First-principles data

When a (010) thin film of RuIrCo3 (≈7-Å-thick layer with the outermost Co substituted by Rh, indices in the ordered crystal's lattice basis) is calculated with HSE06, the calculated band gap is 0.0 eV.